First-principles data

compound, space group, system, functional, result
In4GaP3As2, R3m, -, r2SCAN, lattice constant a 4.170 Å; lattice constant c 51.25 Å; density 4.982 g/cm³; mean distance to the nearest neighbour 2.531 Å
zirconium niobium selenide (ZrNbSe4), P2/m, -, r²SCAN+rVV10, lattice constant a 6.204 Å; lattice constant b 3.622 Å; lattice constant c 6.307 Å; density 5.858 g/cm³; mean distance to the nearest neighbour 2.626 Å; mean distance from Nb to its 6 nearest neighbours 2.619 Å
Pt2AuIn, P4/mmm, -, r2SCAN, lattice constant a 4.130 Å; lattice constant c 3.929 Å; density 17.39 g/cm³; mean distance to the nearest neighbour 2.850 Å
ScPt2Zn, I4/mmm, -, r2SCAN, lattice constant a 4.103 Å; lattice constant c 7.426 Å; density 13.29 g/cm³; mean distance to the nearest neighbour 2.767 Å
Cs3NaSe, Pm-3m, -, HSE06, lattice constant a 7.059 Å; density 2.364 g/cm³; mean distance to the nearest neighbour 3.822 Å
MoSi2-type Au2Al, I4/mmm, -0.5% biaxial strain in the (001) plane, r2SCAN, lattice constant a 3.328 Å; lattice constant c 8.844 Å; density 14.28 g/cm³; mean distance to the nearest neighbour 2.726 Å; shortest distance from Al to its first shell of neighbours 2.726 Å; longest distance from Al to its first shell of neighbours 3.328 Å
silver lithium lanthanum phosphide (AgLi2LaP2), P-3m1, -3% uniaxial strain along [0001], HSE06, lattice constant a 4.297 Å; lattice constant c 6.672 Å; density 5.020 g/cm³; mean distance to the nearest neighbour 2.660 Å; shortest distance from P to its first shell of neighbours 2.573 Å; longest distance from P to its first shell of neighbours 3.011 Å
In3Ga2Bi2 intermetallic, C2/m, -, PBEsol, lattice constant a 17.38 Å; lattice constant b 4.506 Å; lattice constant c 4.766 Å; density 8.079 g/cm³; mean distance to the nearest neighbour 2.772 Å; β of the conventional cell 96.75 °